Simulation summary

Task: estimate the r2SCAN+D3(BJ) result for BNH5Br (Cmc21).
Answer: onset of strong absorption (10 per μm) 6.431 eV, reflectance at 589 nm 7.106 %, refractive index at 589 nm 1.727, extinction coefficient at 589 nm 0.000, refractive index at 193 nm 2.250 and extinction coefficient at 193 nm 0.144

Q: What does DFT (PBEsol) give for CuHg2AlTe4 (Pmn21) (-2% strain applied along the [100] axis)?
A: The onset of strong absorption (10 per μm) is 1.686 eV, the reflectance at 589 nm is 40.82 %, the refractive index at 589 nm is 4.012, the extinction coefficient at 589 nm is 1.414, the refractive index at 193 nm is 1.330 and the extinction coefficient at 193 nm is 2.112.

Task: estimate the r2SCAN meta-GGA result for Zn2Cd2SeTe3 (Amm2).
Answer: onset of strong absorption (10 per μm) 2.590 eV, reflectance at 589 nm 26.06 %, refractive index at 589 nm 3.075, extinction coefficient at 589 nm 0.173, refractive index at 193 nm 1.842 and extinction coefficient at 193 nm 2.217

Task: estimate the TASK result for Bi2SeO6 (Ccce).
Answer: onset of strong absorption (10 per μm) 4.423 eV, reflectance at 589 nm 13.80 %, refractive index at 589 nm 2.182, extinction coefficient at 589 nm 0.000, refractive index at 193 nm 2.367 and extinction coefficient at 193 nm 1.424